Computed values

a-InGaZnO4 (low density, 5.24 g/cc), O atom (neighbours Ga at 1.79 Å (which has 4 O), Zn at 2.08 Å (4 O), In at 2.21 Å (6 O), In at 2.28 Å (5 O); 2.61 Å from the defect) at interstitial H (charge -1; as H on metal; nearest metals In at 1.8 Å, Zn at 2.0 Å, Zn at 2.4 Å, Zn at 2.5 Å and In at 3.2 Å)
functional: DFT-r2SCAN
remark: such values missed their lab check; a learned potential made the glass; usually not the lowest form at this charge
quadrupole coupling C_Q of ¹⁷O: -3.90 MHz
field-gradient asymmetry η: 0.28